r²SCAN+rVV10 with HSE06 band edges predicts that K on W's site in 2H-WS2 (P63/mmc) (remark: not converged with the cell's size; a charge may not be stable; a lower state may be missing) has a transition level above valence band (-2/-3) of 1.52 eV and a transition level below conduction band (-2/-3) of 0.06 eV.
r²SCAN+rVV10 predicts that monatomic F adsorbed on the OH- and H-covered (10-10) face of AlN (one OH on every outermost Al, one H on every outermost N) (adsorbate density 1.08 nm^-2) (remark: the surface is metastable, as it has a lower form; a bond of the surface opens) has a net Bader charge on the adsorbate of -0.90 e, a vacuum level shift on adsorption of -0.17 eV and a magnitude of the adsorbate's Hirshfeld spin moment of 0.00 μB.
ωB97M-V//ωB97X-D3(BJ) gives the gas-phase dissociation ZnEt⁻ → Zn + C2H5⁻ (remark: not checked against measurements) a dissociation energy at 0 K of 1.44 eV.
ωB97M-V/SMD//B3LYP-D4 gives the aqueous cleavage of the Ge-Si bond of Ge(OSiH3)3-SiH3 (a cluster model of SiGe under its native oxide) by HF (3 further explicit waters, etchant at 1 mol/L, direct path with no adduct) (remark: this method missed its lab check) a Gibbs energy of the reactant complex relative to the separated reactants (25 °C) of 26.8 kJ/mol, a Gibbs energy of the transition state relative to the separated reactants (Ge-F forms, Ge-Si breaks and 4 H transfers, 25 °C) of 196.2 kJ/mol and a Gibbs energy of the product complex relative to the separated reactants (25 °C) of 1.3 kJ/mol.
r²SCAN+rVV10 gives (10-10)-oriented wurtzite ZnO with H adsorbed on its bare surface to an areal density of 6.0 nm⁻² (1.34 nm² supercell) (remark: from a provisional projection) a mean ICOHP of the intact back bonds to Zn before the modification (surface O bonded to 1 H of the added atoms) of -2.56 eV and a mean ICOHP of the intact back bonds to Zn after the modification (surface O bonded to 1 H of the added atoms) of -1.57 eV.
r²SCAN+rVV10 gives the reaction Si-H* + MoO2Cl2 → Si-MoO2Cl* + HCl at a full inhibitor layer of butylphosphonic acid (bound by BuPO3H2 + H* → PC4H10O3* + H2; 5.1 per nm²) on Si(100)-(2×1), with one H on each dimer atom (1.18 nm² cell) (remark: not checked against measurements; from a constrained structure, not a true saddle; other bonds change too) a transition-state energy (relative to the separated reactants) of 3.97 eV, an activation barrier (from the adsorbed state) of 4.32 eV and a shift of the transition-state energy by the inhibitor (inhibited less uninhibited surface, each at its best site) of 3.32 eV.
harmonic transition-state theory on rev-vdW-DF2 gives CHOH* → COH* + H* on the Si-terminated (10-11) surface of hexagonal MoSi2 (remark: this method missed its lab check on barriers; the barrier may be too low, as DFT didn't follow the whole path) a log10 of the forward rate constant in s⁻¹ (200 °C) of 6.4, a log10 of the forward rate constant in s⁻¹ (300 °C) of 7.6, a log10 of the forward rate constant in s⁻¹ (400 °C) of 8.4 and a log10 of the backward rate constant in s⁻¹ (300 °C, per site at unit coverages) of 7.7.
r²SCAN with HSE06 band edges predicts that a substitutional Ba atom in C (Fd-3m) (dopant-favourable growth limit, (Δμ_Ba, Δμ_C) = (-1, 0.12) eV with respect to the elements) (remark: not converged with the cell's size; not checked against measurements) has a formation energy with Fermi level at valence band top (charge +1) of 23.59 eV, a formation energy with Fermi level at valence band top (charge 0) of 25.44 eV, a formation energy with Fermi level at valence band top (charge -1) of 29.07 eV, a formation energy with Fermi level at valence band top (charge -2) of 33.26 eV and a formation energy with Fermi level in mid gap of 25.44 eV.
rev-vdW-DF2 gives Cp/Al3Sc(111) (Al/Sc-terminated) (supercell area of 1.16 nm²) (remark: the surface itself rearranges) a work function (3.4 per nm²) of 4.09 eV and a mean Bader charge per adsorbate (3.4 per nm²) of -0.62 e.
binary-encounter-Bethe (BEB) theory on Hartree-Fock orbitals with an ωB97M-V threshold gives gaseous AlCl(OSiMe3) (name: chloro(trimethylsiloxo)aluminium) (remark: not checked against measurements) a peak total electron-impact ionization cross section of 18.7 Å² and an electron energy at the peak of the ionization cross section of 72 eV.
r²SCAN+rVV10 gives the reaction HfCpCl3 → C5H4Cl3Hf* + H* (by C-H scission; HfCpCl3 = trichloro(cyclopentadienyl)hafnium) at a full inhibitor layer of aniline (bound by aniline → C6H6N* + ½ H2; 1.9 per nm²) on bare (0001) face of ruthenium (surface cell area 1.57 nm²) a reacting C-H distance at the transition state of 1.37 Å, a reacting H-Ru distance at the transition state of 1.70 Å and a reacting C-Ru distance at the transition state of 2.16 Å.
B2GP-PLYP-D3(BJ)//ωB97X-D3(BJ) gives the gas-phase dissociative electron attachment e⁻ + Ir(EtCp)(C2H4)2 → Ir(C2H4)2 + EtCp⁻ (remark: not checked against measurements) a thermochemical threshold energy at 0 K of 2.38 eV.